[SCAN+rVV10] YAgIn5 in No. 123: N(E) within ~0.4 eV of EF = 0.381 states/eV per atom
[TASK] Sc4RhPd3 in No. 123, substitutional In on the Pd site (next to 6 Pd and 8 Sc), 1/12 substitution: N(E) within ~0.4 eV of EF = 0.567 states/eV per atom
[HSE] Ga2Al2N3As in No. 8, neutral As antisite on the Ga site (site 3 of 4), supercell of 32 atoms: N(E) within ~0.4 eV of EF = 0.031 states/eV per atom
[LDA] infinite-layer CaCuO2, substitutional vanadium on the Cu site, 1/8 substitution: N(E) within ~0.4 eV of EF = 0.230 states/eV per atom, degree of spin polarisation around EF = 1.80 %, net spin magnetic moment per cell = 0.565 Bohr magnetons, maximum site-projected spin moment = 0.352 Bohr magnetons
[HSE] Mg3ZnGa4 in No. 2, neutral Ga antisite on the Mg site (12-fold site), supercell of 32 atoms: N(E) within ~0.4 eV of EF = 0.302 states/eV per atom
[r²SCAN] V12AuGa3 in Pmmm, neutral V vacancy (site 3 of 5), 32-atom cell: N(E) within ~0.4 eV of EF = 1.219 states/eV per atom
[HSE] Y3MnAl3Ge2 in P-62m, neutral Al vacancy, 27-atom cell (remark: not the ground state): N(E) within ~0.4 eV of EF = 0.331 states/eV per atom, degree of spin polarisation around EF = -6.91 %, net spin magnetic moment per cell = 9.485 Bohr magnetons, maximum site-projected spin moment = 3.948 Bohr magnetons
[GGA-PBEsol] Cu5Al11 in P4mm, Cd substituting for Al (site 7 of 7), 9.09% Cd: N(E) within ~0.4 eV of EF = 0.342 states/eV per atom
[r2SCAN+rVV10] CrFeIr2 in No. 25 (remark: doubtful: the cells may be in different spin or electronic states, so their differences needn't come from the stated change): N(E) within ~0.4 eV of EF = 0.894 states/eV per atom
[LDA] AgAl5 in No. 156: N(E) within ~0.4 eV of EF = 0.365 states/eV per atom
[LDA] fcc ruthenium monohydride: N(E) within ~0.4 eV of EF = 0.603 states/eV per atom
[GGA-PBEsol] Hf2ZrNbN4 in P4/mmm, neutral Nb vacancy, 32-atom cell: N(E) within ~0.4 eV of EF = 0.331 states/eV per atom